First-principles data

| formula | space group | case | functional | on-site force constant of As (softest direction) [eV/Å²] | on-site force constant of As (intermediate direction) [eV/Å²] | on-site force constant of As (stiffest direction) [eV/Å²] |
|---|---|---|---|---|---|---|
| beta-Ga2O3 | C2/m | As on O's site, threefold (two tetrahedral Ga neighbors) O site, charge +1 | hybrid DFT (HSE06) | 19.3 | 22.4 | 26.5 |